Calculated properties

Task: estimate the r2SCAN+rVV10 result for an O dangling bond (backed by one Al and one H) with Cl in place of the O near the interface of amorphous Al2O3 on monolayer WSe2 (0.8 Å into the amorphous Al2O3 from interface 2) (remark: one site in one model; shallow levels aren't counted).
Answer: charge state stable throughout the bandgap of single-layer WSe₂ 0.00 e

Task: estimate the HISS result for an O vacancy in the near-interface region of amorphous HfO₂ on a single WSe₂ layer (4.6 Å from interface 1 in a-HfO₂, coordinated by 4 Hf) (remark: one site in one model; shallow levels aren't counted; a lower structure may be missing).
Answer: charge state stable throughout the bandgap of single-layer WSe₂ 2 e